Calculated properties

When NiSn4 (Ccce) is calculated with PBE, the N(E) within ~0.4 eV of EF is 0.410 states/eV per atom.
We ran LDA on a neutral vacancy on the tin sublattice in ordered Sn₀.₅Ge₀.₅O₂ (P3̄m1, No. 164) (24-atom supercell) and found that its total spin magnetic moment of the cell is 4 Bohr magnetons and its maximum site-projected spin moment is 0.631 Bohr magnetons.